Simulation summary

r2SCAN run on monoclinic AuHfInO5 (#14) finished: ρ_calc = 8.77 g cm⁻³, formation energy ΔEcp relative to the most competing phases = 45 meV atom⁻¹, cohesive energy per atom = 5.32 eV atom⁻¹
r²SCAN+U run on triclinic B2CoCuO5 (#2) finished: ρ_calc = 4.16 g cm⁻³, formation energy ΔEcp relative to the most competing phases = 65 meV atom⁻¹
r2SCAN run on monoclinic AsO5V (#5) finished: ρ_calc = 2.54 g cm⁻³, cohesive energy per atom = 4.65 eV atom⁻¹
r2SCAN run on Ru3IrO8 (Immm) finished: ρ_calc = 8.22 g cm⁻³, formation energy ΔEcp relative to the most competing phases = 0 meV atom⁻¹, cohesive energy per atom = 5.20 eV atom⁻¹, electronic density of states at the Fermi level N(EF) = 0.39 per eV per atom
r2SCAN run on triclinic CuF2MgO (#1) finished: ρ_calc = 4.20 g cm⁻³, formation energy ΔEcp relative to the most competing phases = 163 meV atom⁻¹, cohesive energy per atom = 4.49 eV atom⁻¹
rev-vdW-DF2 run on orthorhombic HgTe (#62) finished: ρ_calc = 8.52 g cm⁻³, formation energy ΔEcp relative to the most competing phases = 71 meV atom⁻¹ [expt.: HgTe (sphalerite, F-43m): density = 8.0855 g/cm³ (298 K, X-ray density)]
r²SCAN+U run on cubic Cu2O4Zn (#227) finished: ρ_calc = 6.02 g cm⁻³, formation energy ΔEcp relative to the most competing phases = 38 meV atom⁻¹
r2SCAN run on monoclinic O2SnSr (#14) finished: ρ_calc = 5.32 g cm⁻³, formation energy ΔEcp relative to the most competing phases = 36 meV atom⁻¹, cohesive energy per atom = 4.96 eV atom⁻¹
PBEsol run on tetragonal HfLa4N7NiTi (#105) finished: ρ_calc = 7.25 g cm⁻³, formation energy ΔEcp relative to the most competing phases = 49 meV atom⁻¹, electronic density of states at the Fermi level N(EF) = 0.21 per eV per atom
r²SCAN+rVV10 run on monoclinic FMg2Se4V (#6) finished: ρ_calc = 4.43 g cm⁻³, formation energy ΔEcp relative to the most competing phases = 122 meV atom⁻¹, cohesive energy per atom = 4.02 eV atom⁻¹, electronic density of states at the Fermi level N(EF) = 0.10 per eV per atom
r2SCAN run on hexagonal AlNi6Si (#187) finished: ρ_calc = 7.92 g cm⁻³, cohesive energy per atom = 4.92 eV atom⁻¹
r2SCAN run on YCoHfN3 (Cm) finished: ρ_calc = 8.93 g cm⁻³, cohesive energy per atom = 6.25 eV atom⁻¹, electronic density of states at the Fermi level N(EF) = 0.18 per eV per atom
r2SCAN run on cubic NiPd2Zn (#225) finished: ρ_calc = 10.42 g cm⁻³, formation energy ΔEcp relative to the most competing phases = 76 meV atom⁻¹, electronic density of states at the Fermi level N(EF) = 0.72 per eV per atom
r²SCAN+rVV10 run on Ag2CuSbO4 (Cm) finished: ρ_calc = 7.35 g cm⁻³, formation energy ΔEcp relative to the most competing phases = 52 meV atom⁻¹, cohesive energy per atom = 3.98 eV atom⁻¹, electronic density of states at the Fermi level N(EF) = 0.12 per eV per atom
r²SCAN+rVV10 run on tetragonal FeS6Sc2Ta (#141) finished: ρ_calc = 4.19 g cm⁻³, formation energy ΔEcp relative to the most competing phases = 93 meV atom⁻¹, cohesive energy per atom = 5.52 eV atom⁻¹, electronic density of states at the Fermi level N(EF) = 0.21 per eV per atom
r²SCAN+rVV10 run on La2Mg2Te5 (Pmc21) finished: ρ_calc = 5.25 g cm⁻³, formation energy ΔEcp relative to the most competing phases = 43 meV atom⁻¹, cohesive energy per atom = 4.20 eV atom⁻¹